First-principles data

We ran r²SCAN on aluminum substituting for germanium (Al_Ge) in VMo4GeSi2 in C2/c (1 of 4 replaced) and found that its substitution energy E_sub is -0.45 eV.

We ran r2SCAN-L on chlorine substituting for oxygen (Cl_O) (next to 2 Cu) in Ca2CuO3 in Immm (1 of 15 replaced) (remark: doubtful: it includes the strain energy of another functional's geometry) and found that its substitution energy E_sub is 3.09 eV.

When titanium substituting for hafnium (Ti_Hf) (site 1 of 3) in Hf5C4N in C2/m (1 of 15 replaced) is calculated with GGA-PBEsol, the substitution energy E_sub is 0.55 eV.

We ran DFT-LDA on Sn substituting for P (next to 1 B) in Ga2B3P5 in Imm2 (1 in 15) (remark: doubtful: it includes the strain energy of another functional's geometry) and found that its substitution energy E_sub is 2.34 eV.

When cadmium substituting for thallium (Cd_Tl) (site 1 of 4) in Tl4SiS4 in Cc (1 of 16 replaced) is calculated with HSE, the substitution energy E_sub is 0.89 eV.

When tin substituting for aluminum (Sn_Al) in Hf3Rh2CuGaAl2 in Cm (1 of 6 replaced) is calculated with r²SCAN, the substitution energy E_sub is 0.59 eV.

When nickel substituting for zinc (Ni_Zn) in ordered Mg1.5Zn0.5ScAu in P-4m2 (1 of 4 replaced) is calculated with SevenNet-0 (machine-learned potential), the substitution energy E_sub is -0.08 eV.

We ran DFT-LDA on Pb substituting for Sb in AgCuSb in P4/nmm (1 in 8) (remark: doubtful: it includes the strain energy of another functional's geometry) and found that its substitution energy E_sub is 0.27 eV.

We ran GGA-PBEsol on Ni substituting for Ru in RuCoCuAl in F-43m (1 in 8) and found that its substitution energy E_sub is -0.76 eV.

We ran optB88-vdW on lithium substituting for zinc (Li_Zn) in CsMg2Zn2As3 in Pmmm (1 of 8 replaced) (remark: doubtful: it includes the strain energy of another functional's geometry) and found that its substitution energy E_sub is -0.38 eV.

When phosphorus substituting for boron (P_B) (6-fold site) in Nb7Ru6B8 in P6/m (1 of 16 replaced) is calculated with MACE-MPA-0 (machine-learned potential), the substitution energy E_sub is -0.42 eV.

When fluorine substituting for oxygen (F_O) (site 1 of 3) in CdO in R3m (1 of 12 replaced) is calculated with GGA-PBEsol, the substitution energy E_sub is -1.18 eV.